{"formula": "a-InGaZnO (In:Ga:Zn = 3:1:2)", "case": "O atom (neighbours Zn at 1.83 Å (which has 3 O), In at 2.09 Å (5 O), In at 2.11 Å (6 O); 2.98 Å from the defect) at an O vacancy (charge +2; the missing O was bonded to 2 In and 2 Zn; nearest metals Zn at 1.9 Å, In at 2.2 Å, In at 2.3 Å, Zn at 2.5 Å and In at 3.6 Å)", "xc": "HSE06 ΔSCF on r²SCAN geometries", "remark": "not checked against measurements; a learned potential made the glass; without the cell's charged background, about 0.2 eV higher per unit of positive charge", "O 1s core-level shift (CLS) from the mean O binding energy in the pristine film [eV]": 0.15}
{"formula": "dissociation of adsorbed CH₂CHC(O)CHC into adsorbed CHCHC(O)CHC and H on Ru(0001)", "xc": "harmonic transition-state theory on rev-vdW-DF2", "remark": "this method missed its lab check on barriers", "lg(k_fwd/s⁻¹) at 200 °C": 9.7, "lg(k_fwd/s⁻¹) at 300 °C": 10.2, "lg(k_fwd/s⁻¹) at 400 °C": 10.6, "log10 of the site-normalized backward rate constant in s⁻¹ at unit coverages, 300 °C": 7.2}
{"formula": "one adsorbed Cu atom at a B-type step (triangular microfacet) of Cu(111) with an alternating Cu–Ta step edge", "xc": "transition-state theory on RPBE with r²SCAN+rVV10's prefactor", "remark": "the same calculation in r2SCAN+rVV10 missed its lab check on barriers; the adatom is metastable, as it's lower once it enters or rearranges the surface; the added element's arrangement is assumed", "hop frequency per pathway along the bottom of the step at 25 °C [s⁻¹]": 1600, "hop frequency per pathway along the bottom of the step at 100 °C [s⁻¹]": 110000, "hop frequency per pathway along the bottom of the step at 250 °C [s⁻¹]": 1.5e+07, "hop frequency per pathway along the bottom of the step at 400 °C [s⁻¹]": 2.3e+08}
{"formula": "the reaction ScCp2Cl(g) + 4 AlH3(N(CH3)3)(g) → Al3Sc(s) + AlCl(g) + 2 CpH(g) + 4 N(CH3)3(g) + 5 H2(g)", "xc": "RPBE//rev-vdW-DF2", "remark": "this method missed its lab check, putting depositions too far uphill", "electronic contribution to the reaction energy [eV]": 1.61, "thermodynamic driving force as ΔG of reaction at 200 °C, each gas at 1 bar [eV]": -2.80, "thermodynamic driving force as ΔG of reaction at 300 °C, each gas at 1 bar [eV]": -3.68, "thermodynamic driving force as ΔG of reaction at 400 °C, each gas at 1 bar [eV]": -4.55}
{"formula": "Mo/N-terminated β-Mo₂N(001) with adsorbed MoO₂(HBr)NBr", "xc": "RPBE//rev-vdW-DF2", "remark": "the same calculation in rev-vdW-DF2 missed its lab check", "formation energy w.r.t. Mo(s) + HBr(g) + NH₃(g) + H₂O(g) + H₂(g) [eV]": -2.43}
{"formula": "bare Pnma-NiSi(010) (shortest cell edge along b)", "case": "Si atom (bonded to 3 H, and to 2 Ni and Si of the surface) of intact adsorbed SiH3, coverage 0.89 × 10¹⁴ cm⁻²", "xc": "PBEsol ΔSCF on r²SCAN+rVV10 geometries", "remark": "its lab check passed, but had no case like this; the thin slab distorts; the surface is metastable, as it has a lower form; at best metastable, as a reacted form is lower", "Si 2p3/2 BE (vs. E_F, one-point calibration to experiment) [eV]": 100.17, "Si 2p3/2 BE shift from the substrate signal [eV]": 0.41}
{"formula": "HfCl₄ adsorbate on the clean (110) face of rutile-structured SnO₂", "case": "coverage 0.78 per nm², reacted: split into HfCl3 (on O and Sn) and Cl (on Sn), 1 Hf-Cl bond opened", "xc": "RPBE-D3//r²SCAN+rVV10", "remark": "not checked against measurements; depends on the slab's thickness; other products may be lower", "reactive adsorption energy from the gas (negative if exothermic) [eV]": -3.13}
{"formula": "corundum (Al₂O₃)", "case": "Fe at an interstitial site, charge 0, spin 1, about S6 symmetry, nucleus: Al with 6 O at 1.84 to 1.98 Å, 3.68 Å from the atom with the most spin, mean of 6 alike", "xc": "DD-PBE0 on HSE06 geometries", "²⁷Al quadrupolar coupling constant [MHz]": -3.41, "∫(ρ↑ − ρ↓) dV over the atom's Voronoi cell [electrons]": 0.001}